Calculated properties

TaNbP2 (space group P-6) by PBE => density 7.665 g/cm3, average nearest-neighbor distance 2.449 Å, a-axis length 6.195 Å, unit cell dimension c 6.568 Å, average distance from the P site to its 5 nearest neighbors 2.503 Å
KYS2 (space group R-3m), +1.5% biaxial strain in the (0001) plane by PBE => a-axis length 4.113 Å, unit cell dimension c 21.88 Å, density 2.985 g/cm3, average nearest-neighbor distance 2.898 Å, minimum first-shell coordination distance d_min of S 2.788 Å, distance from sulfur to the furthest atom in its first coordination sphere 2.788 Å; vs experiment: unstrained KYS2 (α-NaFeO2 type, R-3m): a = 4.022, c = 21.85 Å
TiMo3 (space group Fm-3m) by PET-OMat-S (machine-learned potential) => volume 15.7 Å^3/atom
Hf6VSiC4 (space group P-6m2) by PBEsol => average DOS within approximately ±0.4 eV of the Fermi level 0.478 states/eV per atom, spin polarization around the Fermi energy 16.18 %, largest local spin magnetic moment μ_spin 1.013 μ_B